Calculated properties

CaMg₅Y₄ intermetallic in P4/mmm by PET-OMAD-S (machine-learned potential) (remark: without LO-TO splitting) -> highest Γ-point phonon frequency 222 cm⁻¹
Ni₅GeAs₂ in Immm, (001)-oriented surface, 11.2 Å film by DFT-HSE06 -> theoretical electronic band gap 0.00 eV
ScAg₃Al₂ intermetallic in P6₃/mmc, neutral Al-on-Sc antisite, 36-atom cell by DFT-HSE06 -> DOS within ~0.4 eV of E_F 0.347 states/eV per atom
TiIrZn₂ intermetallic in F4̄3m, (110)-oriented surface, 8.6 Å film by optPBE-vdW (remark: doubtful: it includes the strain energy of another functional's geometry) -> specific surface energy 1.56 J m⁻²